First-principles data

formula & space group & system & method & remark & result \\
\hline
amorphous SiBCN with 8% H (modelled as Si28B24N54C8H10) & - & reaction Si-C + HF → Si-F + H-C of one molecule with one Si-C bond, at one 1.9 Å bond picked for a low transition state, with the attacked Si bonded to 3 N and 1 C, and the leaving C to 2 B and 2 Si at angles of 91°, 109° and 118° to the bond, in the product & r²SCAN+rVV10 & the glass is a bond-switching model; the molecule splits at another bond first; the attacked bond doesn't fully break & net atomic charge on the attacked Si (Bader) 3.06 e; leaving C Bader charge -2.09 e; Bader charge of the fluorine from the molecule -0.87 e; atoms-in-molecules (AIM) net charge of the transferred hydrogen 0.06 e \\
hydroxyl-covered (0001) face of alpha-Al$_{2}$O$_{3}$ with 15.3 bridged OH groups/nm² & - & band of the bend of OH bonded to two Al (the higher in wavenumber of 2 such; one mode per cell) at the reacting site before the step O-H* + SiH3(NSi2H6) → O-SiH3* + disilazane, 1.4 nm² cell & rev-vdW-DF2 & such values missed their lab check in r2SCAN+rVV10 & harmonic frequency 907 cm-1 \\
gaseous SiCl3(NEt2) & - & name: trichloro(diethylamino)silane & binary-encounter-Bethe (BEB) theory on Hartree-Fock orbitals with an ωB97M-V threshold & not checked against measurements & maximum total ionisation cross section by electron impact 23.6 Å²; E(σ$_{max}$) for electron-impact ionization 74 eV \\
monoclinic HfO$_{2}$ & - & Na interstitial ($\mathrm{Na_{i}}$), in the lowest form on its migration path & PBEsol & a rival form or path lies close; not checked against measurements & lowest eigenvalue of the elastic dipole tensor in charge state +1, with the Fermi level at the VBM (positive for lattice expansion) 2.3 eV; median eigenvalue of P$_{ij}$ for q = +1 and E$_{F}$ = E$_{v}$ (positive = lattice expansion) 10.7 eV; largest elastic dipole eigenvalue at charge +1, Fermi energy at the valence-band maximum (positive if the lattice expands) 13.3 eV \\
gas-phase reaction Ba(OEt)2 → Ba(OEt) + OEt & - & - & r²SCAN-D4//PBE0-D3(BJ) & not checked against measurements & ΔH$_{diss}$(298 K) of the bond 368.2 kJ/mol \\
parallel bilayer of CdI2-type ZnCl2 on H-MoTe2 in AbA CaB stacking & - & sites lettered from the bottom, anions in capitals, strained to a common lattice & rev-vdW-DF2 & not checked against measurements & electrostatic potential of the top vacuum region relative to the bottom one 147.5 mV; interlayer C-mode frequency (rigid-layer approximation) 12.2 cm-1; interlayer breathing mode frequency in the rigid-layer approximation 29.1 cm-1 \\
LiLuSn intermetallic & P6$_{3}$mc & r2SCAN structure & r²SCAN with spin–orbit coupling & - & ρ₀λ product along a (constant mean free path approximation) 49.9 ×10⁻¹⁶ Ω m²; c-axis ρ₀λ figure of merit in the constant-mean-free-path approximation 63.1 ×10⁻¹⁶ Ω m²; ratio λ/⟨σ⟩ of mean free path to direction-averaged conductivity (constant λ) 53.6 ×10⁻¹⁶ Ω m² \\
aqueous half-reaction [RuO2F(OH)2]⁻ + H2O + 2 H⁺ + 2 e⁻ ⇌ [RuF(OH)4(H2O)]⁻ & - & - & PBE0-D3(BJ)/SMD//B3LYP-D4 with 12 explicit outer waters & the method's mean absolute error on like measurements is 0.19 V; a closed shell was kept, though an open one is lower; a structure keeps a stray imaginary mode & standard redox potential (vs. SHE) 1.19 V \\
low-density amorphous InGaZnO$_{4}$ (5.53 g/cm³) & - & O vacancy holding one H (charge 0; as H on metal; the missing O was bonded to 2 In and 1 Zn; nearest metals In at 1.9 Å, In at 2.3 Å, Zn at 2.4 Å, In at 3.2 Å and Zn at 3.3 Å) & HSE06 on r²SCAN geometries & not checked against measurements; a learned potential made the glass; this form is never the stable one in HSE06 & rms width of the whole ESR spectrum from In, Ga and H hyperfine coupling 502.8 mT; standard deviation of the full EPR spectrum due to In, Ga and H hyperfine splittings excluding the largest-contributing nucleus 20.7 mT; spin participation ratio (as a fraction of a cell of about 170 atoms) 0.025 \\
amorphous SiO2 with 4.1 OH per nm² & - & bis(ethylcyclopentadienyl)ruthenium adsorbed on a full inhibitor layer of CF3COOH (bound by CF3COOH + OH* → C2O2F3* + H2O; 3.4 per nm²), less one molecule per cell,, 1.45 nm² cell, gas at 10 Pa & transition-state theory on r²SCAN+rVV10 & not checked against measurements; one patch of a glass that a learned potential made; the slab has a lower form; with estimated vibrations & log10 of the equilibrium site occupancy (fraction of sites) by the intact molecule at 250 °C, neglecting reactions -7.0 \\
gas-phase dissociation PhCOOH → C7H5O (SMILES O=[C]c1ccccc1) + OH & - & parent molecule: benzoic acid & r²SCAN-D4//ωB97X-D3(BJ) & not checked against measurements & bond strength (BDE, 0 K) 4.53 eV \\
the gas-phase reaction CH3N(CH3)CH2CHNCH3 → CH3NCHCH2 + N(CH3)2 & - & - & CCSD(T)//PBE0-D3(BJ) & not checked against measurements & molar enthalpy of reaction at 298 K 283.8 kJ/mol \\